Mn1 Pt1 Sb1 (F$\bar{4}$3m, no. 216) was studied in r²SCAN, where its density of electronic states g(E) within roughly 0.2 eV on either side of the Fermi level equals 0.301 states/eV per atom, its average Fermi velocity equals 8.152 10⁵ m/s, its degree of spin polarisation around E$_F$ equals 42.44 %, its G$_H$ equals 35.37 GPa, its Hill Young's modulus E$_H$ equals 96.47 GPa and its elastic constant C$_{11}$ equals 151.5 GPa. When unstrained Fe0.5Ni0.5 (alloy, Fm-3m) is measured, the ordered moment is 2.54 μB (single crystal, for Fe, 300 K, disordered, neutron scattering). L10 NiFe (P4/mmm) (+3% uniaxial strain along [001]) was studied in LDA, where its density of electronic states g(E) within roughly 0.2 eV on either side of the Fermi level equals 0.794 states/eV per atom, its average Fermi velocity equals 3.756 10⁵ m/s, its degree of spin polarisation around E$_F$ equals -7.07 %, its highest spin magnetic moment among all atomic sites equals 2.250 Bohr magnetons, its E$_{strain}$ equals 6.761 meV/atom and its σ$_{uniaxial}$ (tensile > 0) equals 7.051 GPa. Pb2ZrNbO6 (P4mm) (+2.4% biaxial strain in the (001) plane, other dimensions held) was studied in r2SCAN+rVV10, where its density of electronic states g(E) within roughly 0.2 eV on either side of the Fermi level equals 0.257 states/eV per atom. Within revTPSS, TaNb3N4 (R-3m) (at 2 GPa) is found to have a density of electronic states g(E) within roughly 0.2 eV on either side of the Fermi level of 0.433 states/eV per atom. Within revPBE, Si2 Sn1 Sr1 (P4/mmm, no. 123) (P = 0.5 GPa) is found to have a density of electronic states g(E) within roughly 0.2 eV on either side of the Fermi level of 0.444 states/eV per atom. C4 Ge1 Si3 Ta2 (P3m1, no. 156) was studied in LDA, where its density of electronic states g(E) within roughly 0.2 eV on either side of the Fermi level equals 0.467 states/eV per atom. In2BN2As (Imm2) was studied in PBE, where its density of electronic states g(E) within roughly 0.2 eV on either side of the Fermi level equals 0.022 states/eV per atom. Ge1 Ni2 Pt2 Si3 (Pm, no. 6) (+1.6% equibiaxial strain in (001)) was studied in PBEsol, where its density of electronic states g(E) within roughly 0.2 eV on either side of the Fermi level equals 0.320 states/eV per atom, its E$_{strain}$ equals 5.888 meV/atom and its mean in-plane stress σ$_∥$ (positive = tensile) equals 4.313 GPa.